DFT results

With r2SCAN+rVV10, we obtain for CHF3 adsorbed on Si(111), with one CH3 on each top Si atom (coverage 0.87 per nm², intact) a minimum nonbonded F(ads)···H(surf) distance of 2.72 Å, a largest adsorption-induced change in C-F bond length of 0.003 Å and a largest adsorption-induced change in C-H bond length of 0.000 Å.